gaseous HfCpMe3, name: (cyclopentadienyl)trimethylhafnium; ωB97X-D3(BJ); distance from the Hf centre to the nearest ligand C atom: 2.228 Å; max. central atom-ligand distance d(Hf-C): 2.516 Å; carbon–hafnium–carbon angle: 105 deg; angle between the Hf–C bond and the Hf–Cp centroid vector: 114 deg
α-cristobalite SiO$_2$(101) with 4.9 Q³ silanols/nm², C atom (in C7H9O2Si; bonded to 2 C and Si) of the adsorbed product of the step O-SiPh(OMe)2* + H2O → O-SiPh(OH)(OMe)* + MeOH (earlier: SiPh(OMe)3 binds at O-H and loses OMe as MeOH), adsorbed at a surface density of 0.61 × 10¹⁴ per cm²; PBEsol ΔSCF on r2SCAN+rVV10 geometries (remark: its lab check passed, but had no case like this; the product may have lower forms); C 1s BE (vs. E$_{vac}$ of the adsorbate-free surface, one-point calibration to experiment): 289.86 eV
orthorhombic PtSi (space group Pnma, no. 62), interstitial nitrogen; DFT-PBEsol (remark: the crystal distorts easily, so it may depend on the cell; a host atom left its site as it relaxed); relaxation volume in a 192-site supercell: 9.6 Å^3; separation between the defect atom and its nearest Si neighbour: 1.74 Å; Q$_{Bader}$(N), defect atom: -2.16 e
4H-SiC (space group P6$_3$mc, no. 186), carbon self-interstitial paired with interstitial hydrogen, 4H polytype, charge 0, spin 1/2, about Cs symmetry, nucleus: C with 4 Si at 1.88 to 1.91 Å, 3.01 Å from the atom with the most spin, mean of 2 alike; DD-PBE0 on HSE06 geometries; ¹³C Fermi contact term a: 18.6 MHz; dipolar ¹³C hyperfine coupling constant T (A∥ = a$_{iso}$ + 2T): 1.78 MHz; spin density integrated over the atom's Voronoi cell: 0.017 electrons
Al$_2$O$_3$/Al$_{0.25}$Ga$_{0.75}$N(0001), N atom (bonded to 3 Al at 1.77 to 1.82 Å; 0.2 Å from the defect's centre; 1.0 Å into the amorphous Al2O3 from the interface at the N face (000-1) of Al0.25Ga0.75N) at an O vacancy (charge 0; 1.1 Å into the amorphous Al2O3 from the interface at the N face (000-1) of Al0.25Ga0.75N) in a stack; HSE06 ΔSCF (remark: atoms' shifts narrowly missed their lab check; one small model of the interface; the glass has partly ordered; atoms move off their sites); N 1s chemical shift relative to the same atom in the absence of the defect: -1.33 eV
loss of one H atom from adsorbed CH$_2$CC to the surface, forming CHCC* and H*, on Si-terminated MoSi$_2$(112) in the tetragonal phase; optB88-vdW//rev-vdW-DF2 (remark: the same calculation in rev-vdW-DF2 missed its lab check); activation energy (E$_a$) relative to the adsorbed reactant state: 0.97 eV
isolated GaN(0001) slab of 3 cation planes built from the P6_3mc wurtzite phase, 2×2 slab, positive and negative faces covered with OH⁻ and H⁺, respectively, at 3 per 35 Å² each; HSE06 on r2SCAN+rVV10 geometries (remark: not checked against measurements; rough, as the bare film leaves this phase); total-energy change per pair of compensating surface charges, relative to the bare film, with H$_2$O consumed (negative if favored): -2.216 eV
bare tetragonal SrTiO3(001), SrO-ended; HSE06 ΔSCF on r2SCAN+rVV10 geometries (remark: its lab check passed, but had no case like this; the real surface's full reconstruction is left out; its calibration, in a metal, may not carry over); Sr 3d5/2 core ionization energy at an interior site around 4 Å deep (from the vacuum level, calibrated to one experimental peak): 135.60 eV; Ti 2p3/2 core ionization energy at an interior site around 4 Å deep (from the vacuum level, calibrated to one experimental peak): 459.83 eV
cubic V (space group Im$\bar{3}$m, no. 229); r2SCAN with spin–orbit coupling (remark: not checked against measurements); S$_F$, summed over both spins: 87.0 Å⁻²; average Fermi velocity: 4.84 ×10⁵ m/s; DOS at E$_F$: 1.67 states/(eV atom)
the gas-phase dissociative ionization e⁻ + Hf(NH2)(NMe2) → Hf(NH2)⁺ + NMe2 + 2 e⁻; r2SCAN-D4//ωB97X-D3(BJ) (remark: not checked against measurements); minimum energy thermochemically required for the reaction at 0 K: 9.88 eV
Al-doped rutile TiO$_2$ with 2 Al replacing Ti and 1 O vacancy per 8 formula units, most stable configuration found, (101)-oriented film pseudomorphic on RuO$_2$, P1 symmetry; r2SCAN+rVV10 (remark: not checked against measurements); strain-induced energy change ΔE from the zero-stress state: 2.9 meV per formula unit; mean in-plane stress (positive for tension): -1.3 GPa; in-plane strain imposed via the basal lattice parameter (positive = tensile): -1.49 %; in-plane film strain due to the mismatch in c (positive if tensile): 5.16 %
amorphous In2O3, In atom (bonded to 5 O; to 4 O without the defect; 3.29 Å from the defect) at interstitial H (charge +1; as a hydroxyl; nearest metals In at 2.6 Å, In at 2.8 Å, In at 2.9 Å, In at 3.2 Å and In at 3.3 Å); DFT-r2SCAN (remark: not checked against measurements; a learned potential made the glass; without the cell's charged background, about 0.2 eV higher per unit of positive charge; with the core hole its sign may differ); initial-state In 1s binding energy relative to the average for indium in the defect-free film: 0.38 eV; initial-state chemical shift of the In 1s XPS binding energy from the same atom's defect-free value: 0.02 eV
Ru (0001), bare, reaction RuO4 → RuO4* (between the inhibitors) at a full inhibitor layer of butylphosphonic acid (bound by BuPO3H2 → PC4H10O3* + ½ H2; 5.7 per nm²), less one molecule per cell,, A = 1.57 nm², P = 10 Pa; transition-state theory on rev-vdW-DF2//r2SCAN+rVV10 (remark: not checked against measurements; from a constrained structure, not a true saddle; other bonds change too; the adsorbed precursor is ionized, so this holds only at about one per cell; the reference layer relaxed to a lower form; the top may be a constrained point on the way into the layer; with estimated vibrations); log10 k$_{fwd}$ (k$_{fwd}$ in s⁻¹, adsorbed reactant) at 250 °C: 9.9
Cl-covered Si(001)-2×1, reaction PH3(g) + Cl* → PH2* + HCl(g) (exchange with a surface group; the two bonds swap partners) at a surface Ge atom next to Si, cell cross-section 2.36 nm² parallel to the surface; ωB97M-V//r2SCAN+rVV10 with a CCSD(T) cluster correction (remark: not checked against measurements); transition-state energy relative to the adsorbed state: 0.81 eV; apparent activation energy (TS relative to the separated reactants): 0.66 eV; reverse barrier from an intermediate: 0.42 eV
single Pd adatom at a close-packed step on the W(110) surface; RPBE (remark: the same calculation in r2SCAN+rVV10 missed its lab check on metal adatoms); adsorption energy at the base of the step, with respect to an isolated atom (negative means binding): -4.133 eV
polar orthorhombic (Pca21) ZrO2 with La on 6.25% of the cation sites, Ce on 3.12% of the cation sites and compensating vacancies on 1.56% of the O sites, stress-free, one quasi-random Zr29La2CeO63 cell; DFT-r2SCAN (remark: not checked against measurements); one third of the trace of the optical dielectric tensor: 5.05